Simulation summary

MnNi4Zn (C2/m, #12) by r²SCAN => magnetic moment 0.91 μB/atom
Ba2Sr3Ca7 (P2/m, #10) by r²SCAN => magnetic moment 0.05 μB/atom
NiSc2NpO8 (C2/m, #12) by r²SCAN+U => magnetic moment 0.08 μB/atom
Na2NiBr4 (Cmmm, #65) by r²SCAN+U+rVV10 => magnetic moment 0.00 μB/atom